## Mg3Pb4Se7 (C2/m)
DFT-HSE06 results
unit-cell parameter a: 18.07 Å
b: 4.171 Å
lattice constant c: 10.40 Å
theoretical density: 6.682 g/cm^3
average distance from each atom to its closest neighbor: 2.814 Å
cell angle beta (conventional cell): 112.7 degrees

## purple plague (AuAl2), Cu replacing Al, 1 in 32
DFT-r2SCAN results
unit-cell parameter a: 6.005 Å
avg. dopant–NN distance (4 neighbors): 2.646 Å
per-atom volume change ΔV/V0: -0.243 %

## Sr3ZnPtO6 (R-3c), B replacing Zn, 1 in 4
DFT-r2SCAN results
unit-cell parameter a: 9.682 Å
lattice constant c: 11.22 Å
avg. dopant–NN distance (6 neighbors): 1.914 Å
per-atom volume change ΔV/V0: 0.120 %

## FePd2Ni5 (Pbam), Mn substituting for Fe, 1 in 4
DFT-PBEsol results
unit-cell parameter a: 5.088 Å
b: 10.18 Å
lattice constant c: 3.610 Å
avg. dopant–NN distance (12 neighbors): 2.557 Å
per-atom volume change ΔV/V0: 0.290 %

## Hg3Zn3Se2Te4 (Pmm2)
DFT-r2SCAN results
unit-cell parameter a: 4.369 Å
b: 4.384 Å
lattice constant c: 18.63 Å

## Zr2FePd9 (P4/mmm), vanadium replacing Zr, 1 in 4
DFT-r2SCAN results
unit-cell parameter a: 3.942 Å
lattice constant c: 11.78 Å
avg. dopant–NN distance (12 neighbors): 2.776 Å
per-atom volume change ΔV/V0: -1.484 %

## SrAg3Al2 (P6/mmm)
DFT-r2SCAN results
unit-cell parameter a: 5.797 Å
lattice constant c: 4.257 Å

## MgHg2ZnS4 (P3m1), Li replacing Hg (site 2 of 2), 1 in 8
DFT-r2SCAN results
unit-cell parameter a: 3.995 Å
lattice constant c: 13.30 Å
avg. dopant–NN distance (4 neighbors): 2.396 Å
per-atom volume change ΔV/V0: -2.307 %

## GeBi4Te7 (P-3m1), Ir substituting for Bi (site 2 of 2), 1 in 12
r2SCAN+rVV10 results
unit-cell parameter a: 4.330 Å
lattice constant c: 24.09 Å
avg. dopant–NN distance (6 neighbors): 2.716 Å
per-atom volume change ΔV/V0: -2.101 %

## TaCrAlC (P6_3mc)
DFT-r2SCAN results
unit-cell parameter a: 2.979 Å
lattice constant c: 13.20 Å
theoretical density: 8.902 g/cm^3
average distance from each atom to its closest neighbor: 2.193 Å
minimum interatomic distance: 1.972 Å

## YCuZn (P31m), Cd substituting for Zn, 1 in 9
DFT-r2SCAN results
unit-cell parameter a: 7.076 Å
lattice constant c: 3.906 Å
avg. dopant–NN distance (12 neighbors): 3.008 Å
per-atom volume change ΔV/V0: 1.334 %

## Cd2SnSiAs4 (I-4)
DFT-r2SCAN results
unit-cell parameter a: 6.032 Å
lattice constant c: 11.48 Å

## wurtzite-stannite MgCu2SiS4, Pb replacing Si, 1 in 4
DFT-HSE06 results
unit-cell parameter a: 7.650 Å
b: 6.553 Å
lattice constant c: 6.259 Å
avg. dopant–NN distance (4 neighbors): 2.488 Å
per-atom volume change ΔV/V0: 3.363 %

## Cu3FeS4 (I-42m), Ga replacing Fe, 1 in 4
DFT-r2SCAN results
unit-cell parameter a: 5.219 Å
lattice constant c: 10.40 Å
avg. dopant–NN distance (4 neighbors): 2.279 Å
per-atom volume change ΔV/V0: 0.493 %

## Nb3B2 (P4/mbm), Cu substituting for Nb (12-fold site), 1 in 18
DFT-r2SCAN results
unit-cell parameter a: 6.175 Å
lattice constant c: 3.284 Å
avg. dopant–NN distance (12 neighbors): 2.706 Å
per-atom volume change ΔV/V0: -1.281 %

## Zr10CrSb4As (C2)
DFT-r2SCAN results
unit-cell parameter a: 12.39 Å
b: 11.10 Å
lattice constant c: 5.506 Å

## AcLa2O4Br (P4/mmm)
DFT-HSE06 results
unit-cell parameter a: 4.146 Å
lattice constant c: 9.716 Å
theoretical density: 6.449 g/cm^3
average distance from each atom to its closest neighbor: 2.516 Å
mean Br–neighbor distance (20 nearest neighbors): 3.878 Å

## AgZn2Ga (P4/mmm), Al substituting for Zn, 1 in 16
DFT-r2SCAN results
unit-cell parameter a: 3.447 Å
lattice constant c: 5.342 Å
avg. dopant–NN distance (10 neighbors): 2.771 Å
per-atom volume change ΔV/V0: 0.452 %

## In3Al3B2N8 (Cmm2), Sn replacing In (site 2 of 2), 1 in 6
DFT-r2SCAN results
unit-cell parameter a: 6.185 Å
b: 6.268 Å
lattice constant c: 8.903 Å
avg. dopant–NN distance (4 neighbors): 2.073 Å
per-atom volume change ΔV/V0: 0.116 %

## InAl3B4As8 (Cm)
DFT-r2SCAN results
unit-cell parameter a: 6.461 Å
b: 3.730 Å
lattice constant c: 25.13 Å

## Cu3Au-type MnNi3, Au replacing Mn, 1 in 8
DFT-r2SCAN results
unit-cell parameter a: 3.565 Å
avg. dopant–NN distance (12 neighbors): 2.560 Å
per-atom volume change ΔV/V0: 1.444 %

## SiTe2, sheet
DFT-HSE06 results
unit-cell parameter a: 6.804 Å
b: 9.028 Å
thickness t measured between outermost atomic centres: 3.704 Å

## MnPd5Ga (P4/mmm), Ag replacing Pd (12-fold site), 1 in 20
DFT-PBEsol results
unit-cell parameter a: 3.943 Å
lattice constant c: 6.818 Å
avg. dopant–NN distance (12 neighbors): 2.767 Å
per-atom volume change ΔV/V0: 0.481 %

## ScTi15Ni8 (R-3m)
DFT-r2SCAN results
unit-cell parameter a: 8.068 Å
lattice constant c: 19.22 Å